According to SOGGA, GaZnAu₂Y₄ (R3̄m, No. 166) has a DOS within ~0.2 eV of EF of 0.820 states/eV per atom.

According to PBEsol, CoIrZr (Imma, No. 74) (-1.5% biaxial strain in the (010) plane) has a DOS within ~0.2 eV of EF of 1.116 states/eV per atom, a strain energy Es of 9.968 meV atom⁻¹ and a ⟨σ∥⟩ (tension positive) of -7.236 GPa.

At the r2SCAN level, Cu₂Ag₂Co (I4/mmm, No. 139) (-1% biaxial strain in the (001) plane) shows a DOS within ~0.2 eV of EF of 0.395 states/eV per atom, a spin polarization near EF of -27.09 %, a highest spin moment of any atom of 1.854 μ_B, an orbital magnetic moment of the most magnetic element of 0.084 μ_B, a strain energy Es of 0.708 meV atom⁻¹ and a ⟨σ∥⟩ (tension positive) of -0.981 GPa.

At the HSE12s level, Ag₃TiZr₂ (P4/mmm, No. 123) (on the lattice of Zr2TiZn3) shows a DOS within ~0.2 eV of EF of 0.429 states/eV per atom, a spin polarization near EF of -14.37 % and a highest spin moment of any atom of 1.186 μ_B.

According to r2SCAN, SnVTi₂ (Cmcm, No. 63) has a DOS within ~0.2 eV of EF of 0.959 states/eV per atom.

At the r2SCAN level, VZr₈ (I4/mmm, No. 139) (+1.5% biaxial strain in the (001) plane) shows a DOS within ~0.2 eV of EF of 1.490 states/eV per atom and a ⟨σ∥⟩ (tension positive) of 2.175 GPa.

According to PBEsol, AuGeSb (F-43m) (+3% uniaxial strain along [110], other dimensions held) has a DOS within ~0.2 eV of EF of 0.285 states/eV per atom, an avg. Fermi velocity vF of 7.608 10⁵ m/s, a strain energy Es of 6.210 meV atom⁻¹ and a stress along the uniaxial loading direction (positive for tension) of 2.992 GPa.

At the r2SCAN level, Re₃TaTi (Fmm2, No. 42) (-1.2% biaxial strain in the (001) plane) shows a DOS within ~0.2 eV of EF of 0.556 states/eV per atom, a strain energy Es of 6.882 meV atom⁻¹ and a ⟨σ∥⟩ (tension positive) of -5.945 GPa.

At the r2SCAN+rVV10 level, Zn₄Ag₅Ta (P4/mmm, No. 123) shows a DOS within ~0.2 eV of EF of 0.350 states/eV per atom.

According to N12, Ir₂Ti₄Si₃Ge (Amm2, No. 38) has a DOS within ~0.2 eV of EF of 0.573 states/eV per atom.

At the rVV10 level, PtV2S6 (C2/m) (+2% uniaxial strain along [010]) shows a DOS within ~0.2 eV of EF of 0.206 states/eV per atom, a strain energy Es of 3.319 meV atom⁻¹ and a stress along the uniaxial loading direction (positive for tension) of 2.843 GPa.

At the HSE06 level, CdZnTeSe (P4/mmm, No. 123) shows a DOS within ~0.2 eV of EF of 0.214 states/eV per atom and an avg. Fermi velocity vF of 5.318 10⁵ m/s.